Simulation summary

1. Ba6Pt2Au (P-31m), (10-10) slab, 20.5 Å thick film: r2SCAN work function Φ 2.27 eV
2. MnFe2Ni (P-6m2), (11-20) slab, 4.9 Å thick film: PBEsol (remark: doubtful: the cells may differ in a second way, such as a distortion that only some of them made, so their differences needn't come from the stated change) work function Φ 4.04 eV
3. Fe2Pd3Ni (C2/m), (100) slab, 7.9 Å thick film: r2SCAN work function Φ 4.13 eV
4. Ca3Ni2Sn4 (C2/m), (010) surface, 9.1 Å film: r2SCAN work function Φ 3.90 eV
5. UCo (I213), (110) slab, 13.2 Å thick film: HISS work function Φ 3.44 eV
6. Ru2RhNi2Al5 (P4mm), (110) slab, 4.2 Å thick film: r2SCAN work function Φ 4.81 eV
7. NbIr4Al5 (P4/mmm), (101) slab, 8.7 Å thick film: PBEsol work function Φ 4.33 eV
8. Na2Cu2CrTe4 (C2/m), (010) surface, 4.0 Å film: LDA work function Φ 4.99 eV
9. La2RhAs2 (P63/mmc), (11-20) slab, 4.2 Å thick film: rev-vdW-DF2 (remark: doubtful) work function Φ 3.67 eV
10. Co2Pt (C2/m), (100) slab, 3.9 Å thick film: HSEsol work function Φ 4.47 eV
11. Mg2Pd3Sb, slab model of the (11-20) surface, ca. 9 Å thick, in the ordered crystal's own setting, outermost Mg sites occupied by Ca: vdW-DF2 work function Φ 3.28 eV
12. Pd7Ag2, slab model of the (10-11) surface, t_film ≈ 11 Å, surface ∥ parent {311}_cubic: MS-B86bl work function Φ 4.62 eV
13. Y3PdZn3Si2 (P-62m), (10-10) slab, 11.7 Å thick film: r2SCAN work function Φ 2.98 eV
14. Ba4Sr3Ca2 (C2/m), (110) slab, 12.5 Å thick film: PBEsol work function Φ 2.53 eV
15. Ti2TaNb8 (C2/m), (001) slab, 12.3 Å thick film: PBEsol work function Φ 3.77 eV
16. CeRh2Ge2 (I4/mmm), (100) slab, 4.1 Å thick film: r2SCAN (remark: doubtful) work function Φ 4.21 eV